Calculated properties

Calculations on Ca6Cd2N (space group #225) with PET-OMat-S (machine-learned potential) yield a VRH shear modulus G of 12.97 GPa, a Hill Young's modulus E_H of 33.79 GPa, an elastic modulus C11 of 36.86 GPa, an elastic modulus C12 of 24.40 GPa, an elastic modulus C44 of 21.09 GPa and a ν_H of 0.303.